{"formula": "MoGe2", "sg": "Pnma", "xc": "DFT-r2SCAN", "remark": "may be too low, without LO-TO splitting", "maximum phonon frequency [cm-1]": 316}